r2SCAN predicts that WCoCu [I4mm] has a reflectance at 589 nm of 56.03 %, a refractive index at 589 nm of 4.582 and a refractive index at 193 nm of 1.467.
HSE06+BSE gives tetragonal SrSnO3 [I4/mcm] (at 3 GPa) a reflectance at 589 nm of 11.41 % and a refractive index at 589 nm of 2.020.
r2SCAN predicts that SnTiSe₄ [P4̄2c] (with the lattice vectors of SnGeSe₄) has a reflectance at 589 nm of 32.95 %, a refractive index at 589 nm of 3.511, an extinction coefficient at 589 nm of 0.772, a refractive index at 193 nm of 1.797 and an extinction coefficient at 193 nm of 1.364.
AM05 predicts that Fe3CoN4 [P-43m] has a reflectance at 589 nm of 69.05 %, a refractive index at 589 nm of 2.724, an extinction coefficient at 589 nm of 4.620, a refractive index at 193 nm of 1.121 and an extinction coefficient at 193 nm of 1.649.
r2SCAN gives Ta₃W₂Mo₃ [Pmmm] (ε_biax = +2% in the (001) plane, all other strains zero) a reflectance at 589 nm of 53.49 %, a refractive index at 589 nm of 3.360, an extinction coefficient at 589 nm of 3.144, a refractive index at 193 nm of 1.177 and an extinction coefficient at 193 nm of 3.151.
TASK predicts that TaTi₂C [Cmmm] has a reflectance at 589 nm of 51.84 %, a refractive index at 589 nm of 3.225, an extinction coefficient at 589 nm of 2.989, a refractive index at 193 nm of 1.843 and an extinction coefficient at 193 nm of 2.269.
LDA gives Rb₂SnCl₄I₂ [I4/mmm] a reflectance at 589 nm of 13.60 %, a refractive index at 589 nm of 2.147, an extinction coefficient at 589 nm of 0.192, a refractive index at 193 nm of 2.011 and an extinction coefficient at 193 nm of 0.984.
PBEsol predicts that VWZr2C4 [R-3m] (on the lattice of VWTi2C4) has a reflectance at 589 nm of 47.34 %, a refractive index at 589 nm of 3.100, an extinction coefficient at 589 nm of 2.596, a refractive index at 193 nm of 2.308 and an extinction coefficient at 193 nm of 2.315.
rev-vdW-DF2 gives HfS₂ [P6₃/mmc] (with the lattice vectors of TiS₂) a reflectance at 589 nm of 25.84 %, a refractive index at 589 nm of 2.179, an extinction coefficient at 589 nm of 1.283, a refractive index at 193 nm of 2.778 and an extinction coefficient at 193 nm of 1.985. Experiment gives unstrained HfS2 (P-3m1) a refractive index of 2.49.
PBEsol predicts that GaBSbAs [Pmm2] has a reflectance at 589 nm of 41.43 %, a refractive index at 589 nm of 4.428, an extinction coefficient at 589 nm of 0.882, a refractive index at 193 nm of 1.075 and an extinction coefficient at 193 nm of 2.664.
r2SCAN predicts that CsICl₆ [R3̄] (-4.5% (0001) biaxial strain) (remark: doubtful: two programs disagree under PBEsol) has a reflectance at 589 nm of 20.36 %.
rSCAN predicts that cubic TiS2 [Fd-3m] (+3.38% shear strain between [001] and [110]) has a reflectance at 589 nm of 42.78 %, a refractive index at 589 nm of 2.595, an extinction coefficient at 589 nm of 2.284, a refractive index at 193 nm of 1.000 and an extinction coefficient at 193 nm of 1.796. When unstrained TiS2 (P-3m1) is measured, the refractive index is 3.79 (at 589 nm, only one index listed).
r2SCAN gives Ta₅Nb₃Mn₄In₄ [I4mm] a reflectance at 589 nm of 57.99 %, a refractive index at 589 nm of 4.389, an extinction coefficient at 589 nm of 3.571, a refractive index at 193 nm of 1.325 and an extinction coefficient at 193 nm of 2.808.
BEEF-vdW predicts that AlB₃NP₃ [Pm] has a reflectance at 589 nm of 27.61 %, a refractive index at 589 nm of 3.199, an extinction coefficient at 589 nm of 0.214, a refractive index at 193 nm of 2.469 and an extinction coefficient at 193 nm of 3.019.
PBEsol predicts that PdPt₃Ge₈ [Pm3̄m] (with the lattice vectors of PdPt₃Sn₈) has a reflectance at 589 nm of 69.49 %, an extinction coefficient at 589 nm of 3.921 and an extinction coefficient at 193 nm of 2.217.
r2SCAN predicts that Ta₄NbGa₃ [I4/mmm] has a reflectance at 589 nm of 54.76 %, a refractive index at 589 nm of 3.322, a refractive index at 193 nm of 1.791 and an extinction coefficient at 193 nm of 2.435.